Crystal	Symmetry	Theory	Remark	Highest phonon wavenumber at q = 0 (without LO–TO splitting) [cm-1]
tetragonal BaCaTi₂O₆	I-42m, no. 121	rigid-ion Morse (force field)	doubtful; without LO-TO splitting	847